With LAK on r2SCAN geometries, we obtain for an O atom (neighbours Ga at 1.94 Å (which has 5 O), Zn at 2.01 Å (4 O), In at 2.06 Å (4 O); 2.79 Å from the defect) at an O vacancy (charge 0; the missing O was bonded to 1 Ga and 2 Zn; nearest metals Ga at 1.4 Å, Zn at 1.8 Å, Zn at 1.9 Å, Ga at 2.9 Å and Ga at 3.0 Å) in a-InGaZnO₄ (cooling rate 3 K/ps) (remark: such values missed their lab check; a learned potential made the glass; the sign means little, as η is near 1) a ¹⁷O NMR quadrupolar coupling parameter C_Q of 4.30 MHz and an asymmetry parameter of the nuclear quadrupole interaction of 0.95.